First-principles data

| compound | space group | system | functional | remark | calculated band gap [eV] |
|---|---|---|---|---|---|
| Al3 Ga5 S3 Se5 | P3m1, trigonal | - | HSE06+D3(BJ) | - | 1.76 |
| MgSc4Al5 intermetallic | P4/mmm, tetragonal | - | r²SCAN+D3(BJ) | - | 0.00 |
| Ba2 S2 Se2 Si1 | P21/m, monoclinic | - | DFT-HSE06 | - | 3.50 |
| Cs2BaPb2Te4 (cesium barium lead telluride) | C2/m, monoclinic | +3.6% shear strain between [001] and [010] | MS1 | - | 0.95 |
| HgGeBi2 | I-42d | +0.8% uniaxial strain along [110] | DFT-r2SCAN | - | 0.00 |
| Ag2CuAu9 | C2/m | +1.5% biaxial strain in the (100) plane | DFT-HSE06 | - | 0.00 |
| As3 N3 Nb4 Ta2 | Cm, monoclinic | - | DFT-PBEsol | - | 0.00 |
| Co6Zn3Al2Ga | Cmmm | - | HSE12 | - | 0.00 |
| Al2 C1 N2 W5 | R-3m, rhombohedral | - | DFT-HSE06 | - | 0.00 |
| Ge6 S1 Se1 Te4 | P-3m1, trigonal | - | vdW-DF2 | - | 0.75 |
| TlLi2BiCl6 | R-3 | at 0.5 GPa | SCAN0 | - | 5.08 |
| Hg3 Mg1 S1 Se1 Te2 | Cm, monoclinic | - | DFT-r2SCAN | doubtful: the gap is so narrow that the bands may be crossed or inverted | 0.11 |
| V3WC4 (vanadium tungsten carbide) | P4/mmm, tetragonal | - | DFT (LDA) | - | 0.00 |
| ScCo2Ga intermetallic | Cmcm, orthorhombic | on the lattice of ScPt2Ga | DFT-HSE06 | - | 0.00 |
| TiMo5Ir2 intermetallic | P-4m2, tetragonal | +4.5% uniaxial strain along [100] | vdW-DF3-opt1 | - | 0.00 |
| CoPd7 | Fm-3m | on the lattice of CoFe7 | DFT-HSE06 | - | 0.00 |
| Nb7Ru | Im-3m | +4.5% uniaxial strain along [001] | r²SCAN+SOC | - | 0.00 |
| S1 Se5 Si4 | C2/m, monoclinic | - | DFT-HSE06 | - | 0.00 |
| ScCuGa2 intermetallic | Cmcm, orthorhombic | - | DFT-PBEsol | - | 0.00 |
| Ge4 S1 Se1 Te2 | Cmmm, orthorhombic | - | DFT-PBEsol | - | 0.00 |
| Li2NiPbO4 (lithium nickel lead oxide) | P2/m, monoclinic | - | DFT-HSE06 | - | 2.44 |
| MgHgTe2 (magnesium mercury telluride) | Pmn21, orthorhombic | +0.75% uniaxial strain along [010] | TPSSh | - | 1.27 |
| Y2CoAgO6 | R-3 | on the lattice of Y2CoCuO6 | DFT-HSE06 | doubtful | 1.71 |
| Ba3IrO5 (barium iridium oxide) | Immm, orthorhombic | - | DFT-r2SCAN | - | 0.00 |
| Cs2InH5 (cesium indium hydride) | P4/mmm, tetragonal | +1% uniaxial strain along [110] | DFT-HSE06 | - | 2.51 |
| La6Co2Pd intermetallic | P-31m, trigonal | - | HISS | - | 0.00 |
| SrCa3Pt2Pd intermetallic | R3m, rhombohedral | R3m order with 50% unlike pairs | DFT-r2SCAN | - | 0.00 |
| Co5Pd3 intermetallic | R3m, rhombohedral | spins ferromagnetic | DFT-PBEsol | - | 0.00 |
| WMg6 intermetallic | Fm-3m, cubic | - | DFT-HSE06 | - | 0.00 |
| Sc6AsN5 | P31m | +0.5% biaxial strain in the (0001) plane | DD-r²SCANH | - | 3.00 |
| Ge1 S2 Sc2 Te2 | Imm2, orthorhombic | +1.5% uniaxial strain along [010] | WC | - | 0.00 |
| Pb3SnSe4 (lead tin selenide) | Cmmm, orthorhombic | - | DFT (LDA) | - | 0.00 |